First-principles data

Calculations on Y2Ru2Zn3 (No. 12) with r²SCAN yield an E_form of -0.31 eV atom⁻¹.
With r2SCAN+rVV10, we obtain for RbPaBr5 (C2/c) an E_form of -1.76 eV atom⁻¹.
With r²SCAN, we obtain for Sc2FeSnSi (No. 12) an E_form of -0.60 eV atom⁻¹.
Calculations on Nb3V2Rh (Cmmm) with r²SCAN yield an E_form of -0.19 eV atom⁻¹.
Calculations on ordered Zr0.5Ti1.5C (No. 164) with r²SCAN yield an E_form of -0.67 eV atom⁻¹.
Calculations on Sr2CaUN4 (P2/m) with r²SCAN yield an E_form of -1.34 eV atom⁻¹.
With r²SCAN, we obtain for Hf3Mo2Ag (P4/mmm) an E_form of -0.05 eV atom⁻¹.
Calculations on Ba3Pt2InO9 (No. 194) with r²SCAN yield an E_form of -1.87 eV atom⁻¹.
Calculations on Tl3Ce3PaSe8 (R-3m) with r2SCAN+rVV10 yield an E_form of -1.57 eV atom⁻¹.
Calculations on Ti2TaB6 (No. 191) with r²SCAN yield an E_form of -1.01 eV atom⁻¹.
Calculations on Sr3Pb(CO3)4 (No. 155) with r²SCAN yield an E_form of -2.16 eV atom⁻¹.
With r²SCAN, we obtain for Na2HfSeS2 (No. 12) an E_form of -1.65 eV atom⁻¹.